DFT results

Mg2Cu3Ga (R-3m), (10-14) surface
functional: r2SCAN meta-GGA
surface energy: 1.48 J/m2

Bi2Ga4O9 (Pbam)
functional: r2SCAN meta-GGA
formation energy: -1.84 eV/atom

barium aluminum carbide BaAl2C2 (I4/mcm, #140), (001) facet
functional: r2SCAN meta-GGA
surface energy: 0.56 J/m2

monoclinic bismuth scandate
functional: r2SCAN meta-GGA
density: 7.28 g/cm³
energy above competing phases: 25 meV/atom
cohesive energy: 5.51 eV/atom

CdSiP2 (Pna21)
functional: r2SCAN meta-GGA
formation energy: -0.29 eV/atom
measured: CdSiP2 (I-42d): formation enthalpy = -108.8 kJ/mol

Si5C5H2 (P3m1, #156)
functional: the study of doping limits (r²SCAN+rVV10, against HSE06's band edges)
n-type doping limit below the conduction-band bottom: -0.61 eV
p-type doping limit above the valence-band top: 0.03 eV

yttrium bismuth tungsten nitride YBiW2N6 (R3, #146), (10-14) facet
functional: r2SCAN meta-GGA
surface energy: 1.20 J/m2

calcium cadmium beryllium telluride CaCd2BeTe4 (I-4, #82)
functional: HSE06 hybrid DFT
calculated least direct gap: 2.37 eV